{"compound": "solid Al(iPr-guan)2Cl", "system": "molecular crystal, space group P21/c, 4 formula units per primitive cell", "method": "rev-vdW-DF2", "average Al–Cl bond length [Å]": 2.228, "average Al–N bond length [Å]": 1.969, "intermolecular d_min(Cl···H) [Å]": 2.57, "shortest H···H contact between neighboring molecules [Å]": 2.16, "intermolecular d_min(C···H) [Å]": 2.80, "intermolecular d_min(Al···C) [Å]": 4.33}